| Formula | Symmetry | System | Functional | Remark | Surface energy γ [J m-2] |
|---|---|---|---|---|---|
| (110)-oriented K$_{3}$BP$_{2}$ surface | No. 15 | 6.2 Å film | DFT (PBEsol) | - | 0.25 |
| (11$\bar{2}$0)-oriented Ti$_{2}$CAs surface | No. 166 | 4.8 Å film | DFT (r2SCAN) | - | 2.04 |
| (010)-oriented Lu$_{2}$Pt surface | No. 62 | 4.6 Å film | hybrid DFT (HSE06) | doubtful: it includes the strain energy of another functional's geometry | 0.82 |
| Ti3AlO | Cmcm | (110) surface, 8.7 Å film | HSEsol | doubtful: it includes the strain energy of another functional's geometry | 2.40 |
| PtPd4Cu4 | I4/mmm | (001) surface, 3.7 Å film | DFT (PBEsol) | - | 1.91 |
| (100)-oriented CaRh$_{2}$Ge$_{2}$ surface | No. 129 | 4.2 Å film | hybrid DFT (HSE06) | doubtful: it includes the strain energy of another functional's geometry | 1.23 |
| (010)-oriented Y$_{6}$RuRh$_{5}$ surface | No. 65 | 14.3 Å film | PET-OMat-S (machine-learned potential) | - | 1.22 |
| (110)-oriented La$_{2}$Ni surface | No. 12 | 10.5 Å film | DFT (r2SCAN) | - | 0.78 |
| HfRhCuZn | F-43m | (110) surface, 8.7 Å film | DFT (r2SCAN) | - | 1.63 |
| (010)-oriented InGaPAs surface | No. 25 | 6.1 Å film | PET-OMAD-S (machine-learned potential) | - | 0.70 |
| (110)-oriented Ta$_{5}$Rh surface | No. 123 | 4.6 Å film | DFT (r2SCAN) | - | 2.64 |
| Ce2N2Se | P-3m1 | (10-11) surface, 6.1 Å film | r2SCAN+D3(BJ)-ATM | doubtful: it includes the strain energy of another functional's geometry | 1.46 |
| (110)-oriented XA-type Fe$_{2}$CoSi surface | - | 3.9 Å film | hybrid DFT (HSE06) | doubtful: it includes the strain energy of another functional's geometry | 1.64 |
| (010)-oriented Ca$_{2}$GaSi surface | No. 38 | 8.8 Å film | hybrid DFT (HSE06) | doubtful: it includes the strain energy of another functional's geometry | 0.95 |
| (010)-oriented Ga$_{2}$V$_{2}$O$_{7}$ surface | No. 12 | 4.3 Å film | PBEsol+SOC | doubtful: it includes the strain energy of another functional's geometry | 1.06 |
| ScNb2O6 | P21/c | (010) surface, 7.1 Å film | hybrid DFT (HSE06) | doubtful: it includes the strain energy of another functional's geometry | 0.79 |
| Y6SbTe3S2 | C2/m | (010) surface, 18.5 Å film | PET-MAD-S 1.6 (machine-learned potential) | - | 0.97 |
| Na3CrO4 | I-42m | (100) surface, 12.5 Å film | GAM | doubtful: it includes the strain energy of another functional's geometry | 0.64 |
| (11$\bar{2}$0)-oriented Ti$_{2}$ZrMoC$_{4}$ surface | No. 160 | 7.8 Å film | DFT (LDA) | doubtful: it includes the strain energy of another functional's geometry | 3.59 |
| (11$\bar{2}$0)-oriented CrTiSiN surface | No. 160 | 5.8 Å film | HISS | doubtful: it includes the strain energy of another functional's geometry | 1.31 |
| (001)-oriented IrRh surface | No. 59 | 10.8 Å film | r2SCAN+SOC | - | 2.59 |
| (11$\bar{2}$0)-oriented SnSi$_{3}$C surface | No. 160 | 5.5 Å film | PET-OMat-S (machine-learned potential) | - | 0.77 |
| (110)-oriented NbCo$_{2}$Cu surface | No. 225 | 10.2 Å film | r2SCAN-L | doubtful: it includes the strain energy of another functional's geometry | 2.38 |
| (100)-oriented BaZrIr surface | No. 129 | 9.3 Å film | r2SCAN+SOC | - | 1.02 |